{"compound": "Co(VO)₂(PO₄)₂", "space_group": "P2₁/c", "method": "r2SCAN+U", "volume [Å³ per atom]": 11}
{"compound": "ZnGe(PO₄)₂", "space_group": "C2/m", "system": "hole transport", "method": "r2SCAN with spin–orbit coupling", "Seebeck coefficient at 300 K (doping 1e+18 per cm³) [μV/K]": 567, "Seebeck coefficient at 300 K (doping 1e+19 per cm³) [μV/K]": 370, "Seebeck coefficient at 300 K (doping 1e+20 per cm³) [μV/K]": 184, "Seebeck coefficient at 300 K (doping 1e+21 per cm³) [μV/K]": 56}
{"compound": "dolomite-type barium titanium borate", "method": "DFT (r2SCAN)", "strongest infrared line [cm-1]": 1215, "strongest infrared line's intensity [km/mol]": 8385, "total infrared intensity [km/mol]": 14734, "highest polar longitudinal frequency [cm-1]": 1404}
{"compound": "olivine Mn₂GeS₄", "method": "r2SCAN and HSE06", "strongest infrared line [cm-1]": 263, "strongest infrared line's intensity [km/mol]": 375, "total infrared intensity [km/mol]": 2571, "highest polar longitudinal frequency [cm-1]": 438}